Calculated properties

Task: estimate the r2SCAN result for MnRu3Ir2 (P2/m) (remark: doubtful: it includes the strain energy of another functional's geometry).
Answer: enthalpy of mixing ΔH_mix from the P2/m end members MnIr5 and MnRu5 -33.64 meV per atom

Task: estimate the r2SCAN result for MnRuIr4 (P2/m) (remark: doubtful: it includes the strain energy of another functional's geometry).
Answer: enthalpy of mixing ΔH_mix from the P2/m end members MnIr5 and MnRu5 -16.73 meV per atom